Computed values

thermal ALD of RuAl on Al/Ru-terminated RuAl(110) from [RuCl2(CO)3]2, then AlH(CH3)2, doses: 10 Pa for 2 s then 100 Pa for 10 s, with 5 s purges; a mean-field microkinetic model on r²SCAN+rVV10//rev-vdW-DF2 (worse than guessing on published processes) (remark: this model missed its lab check; growth from the precursor alone may be false; the model has no sink for the precursor's carbon, so any that stays limits growth; saturation is unsure, as dense layers rebuild the surface; the slab's lower magnetic state isn't used; no growth of RuAl, with solid C favoured; that may be false, as this functional puts deposition too far uphill; the outcome rests on a by-product's vapour pressure, which is very unsure); net growth per cycle (GPC) of Al at 400 °C 0.00 atoms/nm²; net growth per cycle (GPC) of Ru at 400 °C 0.00 atoms/nm²
thermal ALD of CuAl on Al/Cu-terminated η2-CuAl(001) (axes b < c < a) from [Cu(iPr-amd)]2, then Al(CH3)3, doses: 10 Pa for 2 s then 100 Pa for 10 s, with 5 s purges, iPr-amd: N,N'-diisopropylacetamidinate; a mean-field microkinetic model on rev-vdW-DF2 (worse than guessing on published processes) (remark: this model missed its lab check; growth from the precursor alone may be false; the precursor already loosens a ligand as it lands; the model has no sink for the precursor's carbon, so any that stays limits growth; saturation is unsure, as dense layers rebuild the surface; no growth of CuAl, with solid C favoured; that may be false, as this functional puts deposition too far uphill; the co-reactant alone keeps depositing its own metal); net growth per cycle (GPC) of Al at 300 °C 0.066 atoms/nm²; net growth per cycle (GPC) of Cu at 300 °C 0.084 atoms/nm²